First-principles data

Compound	Space group	Case	Method	Ionization energy [eV]
Bi2WO6	C2/m	(20-1) surface, ending in O over O and Bi, from the bulk band edges	r2SCAN	6.94
MnAg₄Sb₂S₆	No. 14	(001)-oriented surface, outermost layer S, subsurface Sb, from the bulk band edges	HSE06	6.23
Zn₂MgS₃	No. 44	(132)-oriented surface, outermost layer Zn2MgS3, subsurface Zn2MgS3, from the bulk band edges	HSE06	6.91
AuAgP₃	No. 12	(010)-oriented surface, outermost layer half a plane of Ag, subsurface 2 P, from the bulk band edges	HSE06	3.70
BaAl2Si2O8	C2/c	(11-1) surface, ending in AlSi over 2 O, from the bulk band edges	r2SCAN	6.74
AlSr₂BaO₄F	No. 140	(100)-oriented surface, outermost layer Sr, subsurface 2 O, from the bulk band edges	r2SCAN	4.16
Nb₆SrK₂Cl₁₈	No. 148	(011̄2)-oriented surface, outermost layer K, subsurface 2 Cl, from the bulk band edges	r2SCAN	4.81
Zr₂LaF₁₁	No. 72	(100)-oriented surface, outermost layer 2 F, subsurface ZrF, from the bulk band edges	r2SCAN	10.33
hexagonal PuH₃	No. 194	(0001)-oriented surface, outermost layer H, subsurface PuH, from the bulk band edges	HSE06	5.19
RuYO₄	No. 14	(001)-oriented surface, outermost layer RuO, subsurface O, from the bulk band edges	r2SCAN	5.95
C₈H₇CoN₃O₂S₂	No. 2	(010)-oriented surface, outermost layer H (out of HN), subsurface H, S, half a plane of C, H (out of CH₂), CHO (out of C₃HO), 2 C (out of C₃HO), N, CH (out of CH₂), half a plane of C, H, N (out of HN) and CS, from the bulk band edges	HSE06	6.65
CaCN₂	No. 62	(011)-oriented surface, outermost layer N, subsurface CaC, from the bulk band edges	HSE06	5.71
Sb₂S₃	No. 12	(201̄)-oriented surface, outermost layer Sb, subsurface Sb and S, from the bulk band edges	r²SCAN+rVV10	5.20
Ga₂CaO₄	No. 14	(001)-oriented surface, outermost layer 2 O, subsurface O, O, CaGa, CaGa, Ga, Ga, O, O, 2 O, 2 O, O, O, Ga, Ga, CaGa and Ga, from the bulk band edges	HSE06	7.97
BiAsTe₃	No. 11	(101̄)-oriented surface, outermost layer 2 Te, subsurface As, from the bulk band edges	HSE06	5.24
C₁₂H₁₄O₁₆Zn₃	No. 2	(100)-oriented surface, outermost layer ZnO, subsurface H, from the bulk band edges	HSE06	7.97